With transition-state theory on HSE06-D3(BJ)//r2SCAN+rVV10, we obtain for HfI4 adsorbed on amorphous TiO2 with 4.1 OH/nm² (surface cell area 1.46 nm², p = 10 Pa) (remark: not checked against measurements; one patch of a glass that a learned potential made) a log10 of the equilibrium fractional coverage by the intact molecule at 250 °C, ignoring reactions of 0.0.
Calculations on (2,4-dimethylpentadienyl)(ethylcyclopentadienyl)ruthenium adsorbed on a full inhibitor layer of bis(dimethylamino)dimethylsilane (bound by SiMe2(NMe2)2 + H* → SiC4H12N* + C2H7N; 2.1 per nm²) on amorphous SiO2 with 4.1 OH/nm² (surface cell area 1.45 nm², p = 10 Pa) with transition-state theory on HSE06-D3(BJ)//r2SCAN+rVV10 (remark: not checked against measurements; one patch of a glass that a learned potential made; the slab has a lower form; with estimated vibrations) yield a log10 of the equilibrium fractional coverage by the intact molecule at 250 °C, ignoring reactions of -7.5.